{"formula": "substrate-free Hf0.5Zr0.5O2 film 6 cation layers thick, cut parallel to the (-111) plane of the monoclinic P21/c crystal", "case": "Hf and Zr in alternate planes, with 2 H2O taken up on each face, doped with 2 N for O and 1 O vacancy per 44 Å² cell, dopants in the outermost cation layer at the face with the higher vacuum level before doping", "xc": "LDA on r2SCAN+rVV10 geometries", "remark": "the same calculation in r2SCAN+rVV10 missed its lab check", "segregation energy from the film's middle (negative if favorable) [eV per N]": -1.887}
{"formula": "a free-standing (111) film of 6 cation layers cut from monoclinic (P21/c) HfO2", "case": "bare, doped with 2 N for O and 1 O vacancy per 49 Å² cell, dopants in the outermost cation layer", "xc": "r2SCAN on r2SCAN+rVV10 geometries", "remark": "the same calculation in r2SCAN+rVV10 missed its lab check", "segregation energy from the film's middle (negative if favorable) [eV per N]": -0.595}